Compound	Symmetry	Functional	Energy of formation [eV/atom]
tetragonal Be3 Ir5 Pt1	I4mm, #107	r2SCAN	-0.4
K5BiWO4	P21	r2SCAN	-1.7
tetragonal Cu1 In2 Na1 S4	I-4, #82	r2SCAN	-0.8
orthorhombic Ca2 In1 Sb1 Se4	Cmmm, #65	rev-vdW-DF2	-1.2
trigonal Nb2 O6 Pb1	P-3, #147	r²SCAN+rVV10	-2.6
RhIr3B	R3m	r2SCAN	0.0
stannite-type CuZn2GaS4	-	r2SCAN	-0.8
TiOsIrGa	F-43m	r2SCAN	-0.7
orthorhombic Ba1 Cu1 Na1 O3	Cmcm, #63	r²SCAN+rVV10	-1.7
TlPbSe2	P4/mmm	r2SCAN	-0.5
tetragonal Br2 I1 Rb1 Sn1	P4/mbm, #127	r²SCAN+rVV10	-1.2
hexagonal Cd2 Pd1 Sr6	P-62m, #189	r2SCAN	-0.3